binary-encounter-Bethe (BEB) theory on G0W0 levels//ωB97X-D3(BJ) gives gaseous FeCpCl(CO) (name: carbonylchloro(cyclopentadienyl)iron) (remark: not checked against measurements; a ground state's spin is unsure) a peak electron-impact total ionization cross section (TICS) of 21.4 Å² and an electron energy at the ionization cross section maximum of 83 eV.